IrNbSi [P21/m], Ir-193 Moessbauer spectrometry / r2SCAN meta-GGA / mean IS (vs. metallic Ir) 0.11 mm/s
C15H21Br3 [R3] / r2SCAN+rVV10 shifted to the HSE06 gap / zero-frequency electronic refractive index 1.76 / ε_inf 3.11 / index of refraction n for 589 nm light 1.81 / double refraction at long wavelengths 0.092 / refractive-index anisotropy at 589 nm 0.119 / Abbe value 21
SnNi12Mn3 [P4/mmm] / r2SCAN meta-GGA / calculated energy band gap 0.00 eV
ScSb2 [Pnma] / r2SCAN meta-GGA / V_zz at the Sc nucleus 0.67 ×10²¹ V/m² / η of the EFG at Sc 0.72 / magnitude of the Sc quadrupole coupling constant 3.55 MHz / maximum scandium nuclear quadrupole resonance (NQR) frequency 0.719 MHz